DFT results

Crystal & Space group & System & Functional & Result \\
\hline
ScMo & Pm-3m & start: r²SCAN & G0W0 from r2SCAN & lifetime of electrons at 2 eV by G0W0 4.6 fs; inelastic mean free path of electrons at 2 eV by G0W0 3.0 nm; lifetime of holes at 2 eV by G0W0 2.0 fs; inelastic mean free path of holes at 2 eV by G0W0 0.8 nm; inelastic mean free path of electrons at 5 eV by G0W0 0.6 nm \\
beta-Ti3Au & - & - & G0W0 from r2SCAN & lifetime of electrons at 2 eV by G0W0 3.4 fs; inelastic mean free path of electrons at 2 eV by G0W0 0.8 nm; inelastic mean free path of electrons at 5 eV by G0W0 0.4 nm; lifetime of holes at 2 eV by G0W0 2.1 fs; inelastic mean free path of holes at 2 eV by G0W0 0.8 nm \\